shorted capacitor of tetragonal (P42/nmc) ZrO2 (100) between O-ended IrO2(100) electrodes, 8 cation planes thick, clamped to the polar phase's lattice, pseudocubic indices, fourfold axis in the plane along the polar phase's long axis, rutile IrO2 strained to fit the film, single domain | PBEsol with a finer k-mesh on r²SCAN+rVV10 geometries (remark: not checked against measurements; an electrode reconstructed in the reference capacitor; an interface reacted in the reference capacitor; the film didn't stay polar in the reference capacitor) | energy relative to the same capacitor with a film that started polar: -1 meV per formula unit